First-principles data

K5IO6 in #12 | r²SCAN with spin–orbit coupling | valence spin splitting: 0.00 meV | valence spin splitting coefficient α: 0.00 eV Å | conduction spin splitting: 0.00 meV | conduction spin splitting coefficient α: 0.00 eV Å
C13H11CdNO7 in #2 | r²SCAN with spin–orbit coupling | valence spin splitting: 0.00 meV | valence spin splitting coefficient α: 0.00 eV Å | conduction spin splitting: 0.00 meV | conduction spin splitting coefficient α: 0.00 eV Å
Ba2PdH4 in #62 | r²SCAN with spin–orbit coupling | valence spin splitting: 0.00 meV | valence spin splitting coefficient α: 0.00 eV Å | conduction spin splitting: 0.00 meV | conduction spin splitting coefficient α: 0.00 eV Å
Li2ThSnBr8 in P-1 | r²SCAN with spin–orbit coupling | valence spin splitting: 0.00 meV | valence spin splitting coefficient α: 0.00 eV Å | conduction spin splitting: 0.00 meV | conduction spin splitting coefficient α: 0.00 eV Å
C14H11ClN2O4S in #4 | r²SCAN with spin–orbit coupling | valence spin splitting: 0.00 meV | conduction spin splitting: 0.00 meV
Sr4HfN4 in P-1 | r²SCAN with spin–orbit coupling | valence spin splitting: 0.00 meV | valence spin splitting coefficient α: 0.00 eV Å | conduction spin splitting: 0.00 meV | conduction spin splitting coefficient α: 0.00 eV Å
K2ZrCl4F2 in C2/m | r²SCAN with spin–orbit coupling | valence spin splitting: 0.00 meV | valence spin splitting coefficient α: 0.00 eV Å | conduction spin splitting: 0.00 meV | conduction spin splitting coefficient α: 0.00 eV Å
Cu2SiO3 in Imm2 | r²SCAN with spin–orbit coupling | valence spin splitting: 5 meV | valence spin splitting coefficient α: 0.06 eV Å | conduction spin splitting: 0.00 meV | conduction spin splitting coefficient α: 0.06 eV Å
PbSnTeO6 in #163 | r²SCAN with spin–orbit coupling | valence spin splitting: 0.00 meV | valence spin splitting coefficient α: 0.00 eV Å | conduction spin splitting: 0.00 meV | conduction spin splitting coefficient α: 0.00 eV Å
C4H11BBrF4N in #11 | r²SCAN with spin–orbit coupling | valence spin splitting: 0.00 meV | valence spin splitting coefficient α: 0.00 eV Å | conduction spin splitting: 0.00 meV | conduction spin splitting coefficient α: 0.00 eV Å
CsPO2Cl2 in #62 | r²SCAN with spin–orbit coupling | valence spin splitting: 0.00 meV | valence spin splitting coefficient α: 0.00 eV Å | conduction spin splitting: 0.00 meV | conduction spin splitting coefficient α: 0.00 eV Å
TlAgPbF6 in P42nm | r²SCAN with spin–orbit coupling | valence spin splitting: 16 meV | conduction spin splitting: 100 meV
Rb3Li3As2 in #166 | r²SCAN with spin–orbit coupling | valence spin splitting: 0.00 meV | valence spin splitting coefficient α: 0.00 eV Å | conduction spin splitting: 0.00 meV | conduction spin splitting coefficient α: 0.00 eV Å
CsSrBr2Cl in #123 | r²SCAN with spin–orbit coupling | valence spin splitting: 0.00 meV | valence spin splitting coefficient α: 0.00 eV Å | conduction spin splitting: 0.00 meV | conduction spin splitting coefficient α: 0.00 eV Å
Bi2O2S in #58 | r²SCAN with spin–orbit coupling | valence spin splitting: 0.00 meV | valence spin splitting coefficient α: 0.00 eV Å | conduction spin splitting: 0.00 meV | conduction spin splitting coefficient α: 0.00 eV Å
Zn2PCl in #122 | r²SCAN with spin–orbit coupling | valence spin splitting: 5 meV | conduction spin splitting: 0.00 meV
Rb4H2BrCl in #10 | r²SCAN with spin–orbit coupling | valence spin splitting: 0.00 meV | valence spin splitting coefficient α: 0.00 eV Å | conduction spin splitting: 0.00 meV | conduction spin splitting coefficient α: 0.00 eV Å
ScIn2F5 in #15 | r²SCAN with spin–orbit coupling | valence spin splitting: 0.00 meV | valence spin splitting coefficient α: 0.00 eV Å | conduction spin splitting: 0.00 meV | conduction spin splitting coefficient α: 0.00 eV Å
Rb8ZrMo6O24 in #12 | r²SCAN with spin–orbit coupling | valence spin splitting: 0.00 meV | valence spin splitting coefficient α: 0.00 eV Å | conduction spin splitting: 0.00 meV | conduction spin splitting coefficient α: 0.00 eV Å
C10H10O2 in P-1 | r²SCAN with spin–orbit coupling | valence spin splitting: 0.00 meV | valence spin splitting coefficient α: 0.00 eV Å | conduction spin splitting: 0.00 meV | conduction spin splitting coefficient α: 0.00 eV Å
In4SnTe7 in Pmn21 | r²SCAN with spin–orbit coupling | valence spin splitting: 100 meV | conduction spin splitting: 6 meV | conduction spin splitting coefficient α: 0.21 eV Å
C8H18Cl6N10P6 in #2 | r²SCAN with spin–orbit coupling | valence spin splitting: 0.00 meV | valence spin splitting coefficient α: 0.00 eV Å | conduction spin splitting: 0.00 meV | conduction spin splitting coefficient α: 0.00 eV Å
C11H14N2O6S in #4 | r²SCAN with spin–orbit coupling | valence spin splitting: 0.00 meV | conduction spin splitting: 0.00 meV
SrLa2ZnO5 in #140 | r²SCAN with spin–orbit coupling | valence spin splitting: 0.00 meV | valence spin splitting coefficient α: 0.00 eV Å | conduction spin splitting: 0.00 meV | conduction spin splitting coefficient α: 0.00 eV Å